Computed values

[transition-state theory on ωB97M-V//PBE0-D3(BJ)] gas-phase reaction AlMe2(nPr) → AlHMe2 + propene (remark: not checked against measurements): log10 of the first-order rate coefficient at the high-pressure limit, in s⁻¹, at 200 °C = -0.9, log10 of the first-order rate coefficient at the high-pressure limit, in s⁻¹, at 300 °C = 1.5, log10 of the first-order rate coefficient at the high-pressure limit, in s⁻¹, at 400 °C = 3.2
[BEEF-vdW on rescaled rev-vdW-DF2 geometries] Ni2Si(100) (δ phase, Ni termination) with Cl on one top-plane Ni site, unit cell with b < a < c, Cl leaves the site during geometry optimization (remark: the same calculation in rev-vdW-DF2 missed its lab check on pure metals; metastable, as the impurity lies lower away from the site; reference state: metastable, as a structure with a displaced host atom lies lower): segregation energy E_seg with respect to the same type of site at a depth of 4.4 Å (negative if this site is favoured) = -5.59 eV
[r2SCAN+rVV10] lone Ti atom on a free-standing graphene membrane with a divacancy, 4 of its perimeter carbon atoms being replaced by N, at the relaxed adatom position (remark: this method missed its lab check): atom–sheet distance, measured from the sheet's mid-plane = 0.63 Å
[r2SCAN] amorphous InGaZnO4 (cooled at 270 K/ps), O atom (bonded to 3 In and 1 Zn; 2.96 Å from the defect) at an O vacancy holding two H (charge +2; as one H on metal and a hydroxyl; the missing O was bonded to 2 In and 1 Ga; nearest metals Ga at 1.8 Å, In at 2.4 Å, Zn at 2.9 Å, In at 3.0 Å and In at 3.7 Å) (remark: such values missed their lab check; a learned potential made the glass): ¹⁷O quadrupolar coupling constant C_Q = 2.28 MHz, asymmetry ηQ of the quadrupole coupling tensor = 0.64
[a collision-limit estimate on ωB97M(2)//PBE0-D3(BJ)] gas-phase reaction In(dmap) → In + dmap, dmap: 1-dimethylamino-2-propoxo (remark: not checked against measurements; spin-orbit coupling is treated only roughly): log10 of an upper bound on the high-pressure rate constant in s⁻¹ at 200 °C = -25.2, log10 of an upper bound on the high-pressure rate constant in s⁻¹ at 300 °C = -17.8, log10 of an upper bound on the high-pressure rate constant in s⁻¹ at 400 °C = -12.7
[r2SCAN] amorphous In-Ga-Zn oxide (In:Ga:Zn = 1:1:2), In atom (with a share of the trapped electrons; neighbours O at 2.09, 2.12 and 2.15 Å; nearest metal Zn at 2.65 Å; 2.56 Å from the defect) at interstitial H (charge -1; as a hydroxyl; nearest metals In at 2.5 Å, In at 2.6 Å, Zn at 2.6 Å, Zn at 2.8 Å and In at 2.9 Å) (remark: not checked against measurements; a learned potential made the glass; metals trap two of the electrons, and in HSE06 such forms are almost never as stable as charge +1; without the cell's charged background, about 0.2 eV higher per unit of positive charge; with the core hole its sign may differ): initial-state contribution to the In 1s binding energy shift from the average over In atoms in the defect-free film = 0.03 eV, In 1s binding energy shift in the initial-state approximation, relative to the same atom without the defect = 0.14 eV
[r2SCAN+rVV10] AlN(10-10) with all Al on-top sites singly occupied by NH2 and all N on-top sites by H, band of the N-H stretch of weakly hydrogen-bonded NH bonded to three Al (one mode per cell) at the reacting site after the step N-H* + HfCl4 → N-HfCl3* + HCl, 0.9 nm² per periodic cell (remark: not checked against measurements; noisy force constants; the product may have lower forms): infrared band strength per cell for out-of-plane polarisation = 32 km/mol
[rev-vdW-DF2] reaction TiCpCl3(g) + 4 Al(CH3)3(g) + 13/2 H2(g) → Al3Ti(s) + AlCl3(g) + CpH(g) + 12 CH4(g) (remark: this method missed its lab check, putting depositions too far uphill): reaction energy (electronic) = -7.79 eV, ΔG_rxn (200 °C, each gas at 1 bar) = -7.15 eV, ΔG_rxn (300 °C, each gas at 1 bar) = -7.23 eV, ΔG_rxn (400 °C, each gas at 1 bar) = -7.26 eV
[HSE06 on r2SCAN geometries] a-InGaZnO (In:Ga:Zn = 4:2:3), O atom (bonded to 3 In and 1 Zn; 3.49 Å from the defect) at interstitial H (charge +1; as a hydroxyl; nearest metals Zn at 2.4 Å, In at 2.4 Å, In at 2.7 Å, In at 2.8 Å and In at 3.0 Å) (remark: such values missed their lab check; a learned potential made the glass): ¹⁷O quadrupolar coupling constant C_Q = 3.39 MHz
[rev-vdW-DF2] Rh(acac) adsorbed on Rh(111), acac: acetylacetonate (remark: this method missed its lab check): formation energy ΔEf with respect to solid rhodium and gaseous CH4, H2O and H2 = 5.53 eV
[r2SCAN+rVV10] a-Na2Si2O5, reaction Si-O + H2O → Si-OH + H-O of one molecule with one Si-O bond, at one 1.67 Å bond picked for a low product, with the attacked Si bonded to 4 O, and the leaving O to 2 Si and 1 Na at angles of 92° and 150° to the bond, with the molecule beside it, before it reacts (remark: a learned potential made the glass; other bonds change too): Bader charge on the attacked Si atom = 3.20 e, q_Bader(leaving O) = -1.66 e, Bader charge q of the O from the incoming molecule = -1.34 e, q_Bader(transferred H) = 0.63 e
[ωB97X-D3(BJ)] gaseous OsO4⁻, doublet, anion of: osmium tetroxide: Os(center)–O(ligand) distance = 1.733 Å, minimum O-Os-O angle = 106 °, maximum O-Os-O angle = 116 °
[r2SCAN on r2SCAN+rVV10 geometries] isolated slab of 6 cation layers cleaved from bulk α-Ga2O3 (corundum, R-3c) along the (11-20) plane, Miller indices referred to a 5.0 × 5.0 × 13.4 Å cell, 2 HF adsorbed per 39 Å² surface cell on each side (remark: not checked against measurements; sensitive to the arrangement of H): absolute value of the vacuum-level discontinuity across the film = 0.00 eV
[r2SCAN ΔSCF on r2SCAN+rVV10 geometries] H_fcc/Ru(0001) at θ_H = 1, O atom (in HO4Ru; bonded to Ru, and to 3 Ru of the surface) of reacted RuO4 (turned into HO4Ru (with H from the slab, on Ru)), adsorbate coverage of 0.99 per nm² (remark: its lab check passed, but had no case like this; other products may be lower): O 1s core-electron binding energy (CEBE) from EF on a scale anchored to one measured line = 530.77 eV
[r2SCAN] beta-silicon nitride, N-on-Si antisite, total magnetic moment 0 μB for q = +1 and 1 μB for q = 0: mass-weighted lattice relaxation ΔQ between the +1 and 0 charge states = 2.96 amu^½ Å, ΔR_max between charge states +1 and 0 = 0.41 Å
[rev-vdW-DF2 on r2SCAN+rVV10 geometries] a-TiSi2O6, one H2 molecule, site of lowest insertion energy in one supercell, nearest atom of the unperturbed glass 3.13 Å from its center, tightest contact H–O 2.84 Å (remark: not checked against measurements; a learned potential made the glass): E(host + dissolved gas) − E(host) − E(free gas) = -0.13 eV
[transition-state theory on rev-vdW-DF2//r2SCAN+rVV10 (no better than guessing on published processes)] clean Si(100)-p(2×2) with buckled dimers vs. amorphous SiO2 with 4.1 OH/nm², initial uptake of GeCl4 with no inhibitor, precursor supplied at 10 Pa (remark: this method missed its lab check on sticking probabilities; first steps on ideal surfaces, not a film's selectivity; one patch of a glass that a learned potential made; the reference surface relaxed to a lower form; the slab has a lower form; this approach missed its lab check on selectivity; uptake on SiO2 may be too high; uptake on bare Si may be too low): log10 of the ratio of the uptake rate on bare Si to that on SiO2 at 400 °C = 6.5, log10 of the ratio of the uptake rate on bare Si to that on SiO2 at 500 °C = 5.8, log10 of the ratio of the uptake rate on bare Si to that on SiO2 at 600 °C = 5.3
[HSE06+rVV10 on r2SCAN+rVV10 geometries] isolated K atom on a suspended pristine 1H-WS2 monolayer (remark: the same calculation in r2SCAN+rVV10 missed its lab check): binding energy at the global-minimum site with respect to the free atom, positive if bound = 1.40 eV, saddle-point energy for passing through, measured from the free-atom limit = 10.10 eV
[CCSD(T)//ωB97X-D3(BJ)] gaseous CdO, name: cadmium monoxide (remark: not checked against measurements; spin-contaminated; the neutral has a lower form): ionisation energy (vertical) = 8.52 eV
[rev-vdW-DF2//r2SCAN+rVV10] Si0.5Ge0.5(100)-(2×1), with one H on each dimer atom, etch step F2(g) → F (on a further Si) + F (on the site's own Si), with the surface's Ge-Si (the named bond) parted (the first reaction of F2 near the Si-Ge back bond of (*Ge)2(*GeH)SiH), at a site with one Ge that starts bonded to Si at 2.39, Si at 2.40, Si at 2.44 and Ge at 2.45 Å, 1.22 nm² cell (remark: not checked against measurements; one random arrangement of the alloy): relative energy of the product (separated reactants = 0) = -5.71 eV
[PBEsol] a-TiSi2, formed by rapid cooling of the melt (remark: a learned potential made the glass): DOS at the Fermi level = 0.51 states/(eV atom), energy above the Fddd crystal = 0.282 eV/atom
[PBEsol ΔSCF on r2SCAN+rVV10 geometries] am-SiO2 with a surface OH concentration of 4.1 per nm², C atom (in C4H8O; bonded to H, O and C, and to O of the surface) of reacted butanal (inserted into a surface Si-O bond), adsorbate coverage of 0.69 per nm² (remark: not checked against measurements; one small patch, and a learned potential made the glass; the surface is metastable, as it has a lower form; other products may be lower): core-level C 1s binding-energy shift (relative to C bonded to H, O and C in gaseous butanal) = 0.32 eV
[ωB97M-V//ωB97X-D3(BJ)] gaseous Ge(NH2)⁻, anion of: amidogermanium: spin multiplicity of the ground state = 3
[RPBE//r2SCAN+rVV10] H-covered Si(100) at 10.2 H atoms/nm², starting from the clean p(2×2) buckled-dimer surface, reaction H(g) → H(surface), 1.18 nm² slab cell (remark: r2SCAN+rVV10 missed its lab check on metals; a rebuilt layer, which a real surface needn't reach): integral reaction energy at this coverage, averaged from zero coverage = -2.86 eV